Simulation summary

1. detachment of the hexafluoroacetylacetonato ligand from Ru(hfac)(CO)₂ to form Ru(CO)₂ on Ru(0001) (reactant and both products adsorbed), hfac: hexafluoroacetylacetonate: harmonic transition-state theory on rev-vdW-DF2 (remark: this method missed its lab check on barriers; a ligand is bound by another atom than usual; the saddle has no imaginary mode on a rigid slab; the barrier may be too low, as DFT didn't follow the whole path) common logarithm of the rate constant of the back reaction in s⁻¹ per site, at 300 °C and unit coverages 7.7
2. N₂O* dissociation to N₂* and O* on the PhEt-covered Mo(110) surface (1.7 PhEt/nm²), 1.75 nm² cell, PhEt: ethylbenzene: harmonic transition-state theory on optB88-vdW//rev-vdW-DF2 (remark: the same calculation in rev-vdW-DF2 missed its lab check on clean surfaces' barriers; the layer rearranges into a higher form than its reference, and a lower one may exist; the search may have missed a lower arrangement of the layer; no saddle was found on the path) common logarithm of the rate constant of the back reaction in s⁻¹ per site, at 300 °C and unit coverages -16.7, log10 of the reactive sticking coefficient at 300 °C, neglecting site blocking by the layer 0.0
3. RhCl(PF₃)₂* dissociation into RhCl(PF₃)* and PF₃* on Rh(100): harmonic transition-state theory on r2SCAN+rVV10//rev-vdW-DF2 (remark: the same calculation in rev-vdW-DF2 missed its lab check on barriers; it probably has a faster way to split) common logarithm of the rate constant of the back reaction in s⁻¹ per site, at 300 °C and unit coverages 10.1, log10 of the reaction probability per gas-surface collision at 300 °C 0.0
4. reaction Ni(CH3N(CH3)CH2C(CH3)O)(dmap)* → Ni(dmap)* + CH3N(CH3)CH2C(CH3)O* on Al-terminated NiAl(100), dmap: 1-dimethylamino-2-propoxide: harmonic transition-state theory on r2SCAN+rVV10//rev-vdW-DF2 (remark: the same calculation in rev-vdW-DF2 missed its lab check on barriers; an earlier saddle may be higher) common logarithm of the rate constant of the back reaction in s⁻¹ per site, at 300 °C and unit coverages -1.7
5. SiHCH₂CHCH₂* → CH₂CHCH₂* + SiH* on Co/Si-terminated CoSi₂(110): harmonic transition-state theory on r2SCAN+rVV10//rev-vdW-DF2 (remark: the same calculation in rev-vdW-DF2 missed its lab check on barriers) common logarithm of the rate constant of the back reaction in s⁻¹ per site, at 300 °C and unit coverages 1.4
6. Si₃H₈* → SiH₃SiHSiH₃* + H* over Si-terminated tetragonal WSi₂(112) in the presence of 4.8 CH₃ per nm², supercell area of 1.24 nm²: harmonic transition-state theory on optB88-vdW//rev-vdW-DF2 (remark: the same calculation in rev-vdW-DF2 missed its lab check on clean surfaces' barriers; the layer rearranges into a higher form than its reference, and a lower one may exist; the barrier may be too high, as the path starts above the reactants' lowest state; the surface itself rearranges) common logarithm of the rate constant of the back reaction in s⁻¹ per site, at 300 °C and unit coverages 3.0
7. SiH₂I₂(a) → SiH₂I(a) + I(a) on Si-terminated t-MoSi₂(112) predosed to a coverage of 14.5 F atoms/nm², supercell area of 1.24 nm²: harmonic transition-state theory on rev-vdW-DF2 (remark: this method missed its lab check on clean surfaces' barriers; the surface itself rearranges; the layer rearranges into a higher form than its reference, and a lower one may exist; the layer has a lower arrangement that the search missed; may include a further rebuilding of the surface; only an estimate, as no saddle converged) common logarithm of the rate constant of the back reaction in s⁻¹ per site, at 300 °C and unit coverages -25.9
8. the reaction AlH(CH3)2* → Al(CH3)2* + H* on Al-terminated RuAl(100) precovered with 1.9 dmbd per nm², 1.61 nm² cell, dmbd: 2,3-dimethylbutadiene: harmonic transition-state theory on r2SCAN+rVV10//rev-vdW-DF2 (remark: the same calculation in rev-vdW-DF2 missed its lab check on clean surfaces' barriers; the program warned about an electronic state) common logarithm of the rate constant of the back reaction in s⁻¹ per site, at 300 °C and unit coverages 4.1
9. reaction HCOOH* → HCO* + OH* on Ir(111) precovered with 1.9 hfac per nm², 1.61 nm² cell, hfac: hexafluoroacetylacetonate: harmonic transition-state theory on r2SCAN+rVV10//rev-vdW-DF2 (remark: the same calculation in rev-vdW-DF2 missed its lab check on clean surfaces' barriers; the layer rearranges into a higher form than its reference, and a lower one may exist) common logarithm of the rate constant of the back reaction in s⁻¹ per site, at 300 °C and unit coverages 9.1
10. the reaction MoCl* → Mo* + Cl* on Si-terminated Mo3Si(110) precovered with 5.9 Si per nm², 1.35 nm² cell: harmonic transition-state theory on optB88-vdW//rev-vdW-DF2 (remark: the same calculation in rev-vdW-DF2 missed its lab check on clean surfaces' barriers; the surface itself rearranges; the products may have a lower form, or attract) common logarithm of the rate constant of the back reaction in s⁻¹ per site, at 300 °C and unit coverages 12.9
11. dissociation of adsorbed cyclo[C(CH₃)(NCH₃)N(CH₃)SiH₂] into adsorbed cyclo[C(CH₃)(NCH₃)N(CH₃)SiH] and adsorbed H on the Ni/Si-terminated NiSi(010) slab (axis convention b < a < c): harmonic transition-state theory on rev-vdW-DF2 (remark: this method missed its lab check on barriers; no saddle, as the path falls straight to the products) common logarithm of the rate constant of the back reaction in s⁻¹ per site, at 300 °C and unit coverages 7.9
12. reaction SiH₃CH₃* → SiH₂CH₃* + H* on Ni-terminated δ-Ni₂Si(100) (axes b < a < c) precovered with 7.6 CH₃ per nm², supercell area of 1.05 nm²: harmonic transition-state theory on optB88-vdW//rev-vdW-DF2 (remark: the same calculation in rev-vdW-DF2 missed its lab check on clean surfaces' barriers; the surface itself rearranges; the layer rearranges into a higher form than its reference, and a lower one may exist; the search may have missed a lower arrangement of the layer; getting through the layer probably has a higher barrier) common logarithm of the rate constant of the back reaction in s⁻¹ per site, at 300 °C and unit coverages 8.7
13. the reaction Si2H6* → SiH3SiH2* + H* on Si-terminated IrSi(011) (axes b < a < c) precovered with 5.1 F per nm², 1.57 nm² cell: harmonic transition-state theory on r2SCAN+rVV10//rev-vdW-DF2 (remark: the same calculation in rev-vdW-DF2 missed its lab check on clean surfaces' barriers; a bond is so stretched that an adsorbate may be little more than its pieces) common logarithm of the rate constant of the back reaction in s⁻¹ per site, at 300 °C and unit coverages -7.5
14. reaction Al(CH₃CH(CH₂)CH₃)3* + ZrCl₄* → Al(CH₃CH(CH₂)CH₃)3Cl* + ZrCl₃* on Al-terminated D023-ZrAl₃(110): harmonic transition-state theory on rev-vdW-DF2 (remark: this method missed its lab check on barriers; a reactant or product has no intact minimum) common logarithm of the rate constant of the back reaction in s⁻¹ per site, at 300 °C and unit coverages 4.4